Computed values

Q: What does harmonic transition-state theory on r2SCAN+rVV10//rev-vdW-DF2 give for the surface reaction Al(CH$_{3}$CH(CH$_{2}$)CH$_{3}$)3(ads) → Al(CH$_{3}$CH(CH$_{2}$)CH$_{3}$)2(ads) + CH$_{3}$CH(CH$_{2}$)CH$_{3}$(ads) on IrAl(110) with mixed Al/Ir termination (remark: the same calculation in rev-vdW-DF2 missed its lab check on barriers; no saddle, as the path falls straight to the products)?
A: The lg(k$_{fwd}$/s⁻¹) at 200 °C is 12.2, the lg(k$_{fwd}$/s⁻¹) at 300 °C is 12.3, the lg(k$_{fwd}$/s⁻¹) at 400 °C is 12.3, the common logarithm of the rate constant of the back reaction in s⁻¹ per site, at 300 °C and unit coverages is 2.1 and the reactive sticking coefficient at 300 °C (log10) is 0.0.

Task: estimate the r2SCAN+rVV10 result for 2-atom magnesium cluster on the (110) surface of tungsten (lowest-energy structure found, unreacted with the surface) (remark: this method missed its lab check).
Answer: energy gain per atom on clustering of isolated adatoms (positive if clustering is favorable) 0.01 eV, energy required to detach a single atom from the cluster onto the bare surface as an isolated adatom 0.03 eV, per-atom energy with the bulk metal as zero -0.63 eV and binding energy per atom relative to free atoms (positive = bound) 2.45 eV

Task: estimate the DFT (r2SCAN) result for a Zn atom (neighbours O at 1.89, 1.98, 1.99 and 2.14 Å; H at 1.71 Å; nearest metal Zn at 2.77 Å; 1.71 Å from the defect) at interstitial H (charge 0; as H on metal; nearest metals Zn at 1.7 Å, Zn at 1.7 Å, Zn at 2.4 Å, Ga at 3.0 Å and Ga at 3.3 Å) in amorphous Ga-Zn oxide (Ga:Zn = 1:5) (remark: a learned potential made the glass; this form is never the stable one in HSE06).
Answer: l = 0 component of the spin population in the atom's PAW augmentation sphere -0.011 electrons, p component of the local spin magnetization in the PAW sphere -0.011 electrons and d spin density integrated over the atom's PAW sphere 0.100 electrons

Task: estimate the r2SCAN with HSE06 band edges result for a Be$_{\mathrm{Si}}$ center in sinoite (disilicon dinitride oxide) (chemical potentials referenced to the elemental phases) (remark: an unsure finite-size correction; not checked against measurements).
Answer: formation energy ΔE$_{f}$ with the Fermi level at the center of the bandgap 1.84 eV and defect charge state q (E$_{F}$ at midgap) -2 e